DFT results

r²SCAN run on Zn2TiON2 in Cmc2_1 finished: spontaneous polarization Ps = 112 μC/cm2, switching energy barrier ΔE (upper limit) = 102 meV atom⁻¹, potential-well depth of the polar phase (upper limit) = 78.6 meV atom⁻¹, ideal polarisation reversal field (upper limit) = 48.3 MV/cm, E_nonpolar − E_polar = 78.6 meV atom⁻¹